crystal  symmetry  case  functional  remark  result
(010)-oriented InScN₂ surface  Pmc2₁  18.3 Å thick  DFT (r2SCAN)  -  ionization energy 5.32 eV
SrSnO₃ (strontium stannate)  Imma  Rh_Sn, 25% Rh substitution  HSEsol  -  computed gap between filled and empty levels 1.300 eV; net spin moment of the cell 1 μB; largest spin moment on one atom 0.631 μB
EuSeO₃Cl  Pnma  V_O[0] (2-fold site), 24-atom supercell, elemental reference states  MACE-MPA-0 (machine-learned potential)  -  defect formation energy 1.71 eV
Ti₄RhCo  P4/mmm  -  r2SCAN+rVV10  doubtful: it includes the strain energy of another functional's geometry  energy of formation -0.47 eV/atom
(112̄0)-oriented In₃Cu₂Co₂Sb₃ surface  P3m1  6.2 Å thick  hybrid DFT (HSE06)  -  density of states within about 0.2 eV of the Fermi level 0.294 states/eV per atom
Pb2SiGe7  Imm2  -  DFT-PBEsol  -  density of states within about 0.4 eV of the Fermi level 0.122 states/eV per atom; energy of mixing from PbSi4 and PbGe4 in the Imm2 structure 0.334 meV/atom
ScZr₃N  Pm3̄m  V_Sc[0], 35-atom supercell, elemental reference states  MACE-MPA-0 (machine-learned potential)  -  defect formation energy 2.18 eV
rock-salt TaC  Fm-3m  Mg substituting for Ta, 1 in 16  DFT (r2SCAN)  -  lattice constant a 4.461 Å; mean distance from the doped site to its 6 nearest neighbours 2.244 Å; change in volume per atom -0.062 %
(101)-oriented RuCuAl₄ surface  P4/nbm  11.7 Å thick  hybrid DFT (HSE06)  -  computed band gap 0.00 eV
(001)-oriented Nb₁₁W surface  Immm  9.8 Å thick  DFT (r2SCAN)  -  mean distance to the nearest neighbour 2.734 Å; distance between the film's outermost nuclei 7.910 Å; shortest distance between two atoms 2.670 Å
Cu3Au-type NbIr₃  -  -  BEEF-vdW  -  density of states within about 0.4 eV of the Fermi level 0.449 states/eV per atom
HfTi3VN5  Cm  neutral O interstitial, 30-atom cell  rVV10  -  density of states within about 0.4 eV of the Fermi level 0.410 states/eV per atom
Ga₇AlAs₈  Cmm2  Si_As (site 1 of 4), site fraction 1/16  hybrid DFT (HSE06)  doubtful  substitution energy 1.93 eV
Hg₃STe₂  C2  -  DFT (r2SCAN)  -  lattice constant a 7.829 Å; lattice constant b 4.685 Å; lattice constant c 10.10 Å
MgZn₄CdHg₄Se₄Te₆  P1  -  PBEsol+D3  doubtful: it includes the strain energy of another functional's geometry  energy of mixing from Zn2CdHg2Se2Te3 and MgZn2Hg2Se2Te3 in the P1 structure -2.851 meV/atom
MnPdNi₄  P1̄  -  SevenNet-l3i5 (machine-learned potential)  -  volume 11.8 Å³/atom